First-principles data

r2SCAN+rVV10 gives a rhombohedral MoS2(0001)/rhombohedral Sr2NI(0001) stack an ideal work of separation of 0.18 J m⁻², a minimum distance across the interface d_min of 3.74 Å and an interface dipole of 0.17 eV.
r2SCAN+rVV10 with HSE06 band edges gives the cubic Si(110)/orthorhombic Ca3SiO(100) interface a valence band discontinuity ΔE_v (positive if higher in Si) of -0.78 eV and a conduction band discontinuity ΔE_c (positive if higher in Si) of -0.21 eV.
HSE06+SOC predicts that the interface of InP with In0.6875Al0.3125As0.6875P0.3125 (substrate: InP(001)) has a conduction band discontinuity ΔE_c (positive if higher in In0.6875Al0.3125As0.6875P0.3125) of 0.103 eV, a valence band discontinuity ΔE_v (positive if higher in InP) of -0.179 eV, a calculated band gap E_g of InP of 1.384 eV and a calculated band gap E_g of In0.6875Al0.3125As0.6875P0.3125 of 1.308 eV.
r2SCAN+rVV10 predicts that a trigonal La2O2Se(0001)/tetragonal Ga2Te5(100) stack has an ideal work of separation of 0.27 J m⁻², a minimum distance across the interface d_min of 3.33 Å and an interface dipole of -0.07 eV.